SCAN gives Ag2Zn2InGaS6 (P1) a computed bandgap of 0.97 eV.
PBEsol predicts that a (11-20)-oriented surface of MgNi4P2 (R-3m) (7.5 Å thick film) has a computed bandgap of 0.00 eV.
rSCAN gives InBiO4 (Cmmm) a computed bandgap of 0.00 eV.
PBEsol predicts that a (101)-oriented surface of BaZnTiSe4 (P4/nbm) (9.6 Å thick film) has a computed bandgap of 1.39 eV.
HSEsol gives a (110)-oriented surface of Nb2Au3 (I4/mmm) (4.1 Å thick film) a computed bandgap of 0.00 eV.
HSE12s predicts that Ba2Au6AgZn (C2/m) has a computed bandgap of 0.00 eV.
In the lab, bulk BiTaO4 (phase not stated) shows a band gap of 2.6 eV. WC gives a (010)-oriented surface of BiTaO4 (Cm) (7.9 Å thick film) a computed bandgap of 2.99 eV.
HISS gives LiRaFeF6 (P312) a computed bandgap of 6.51 eV.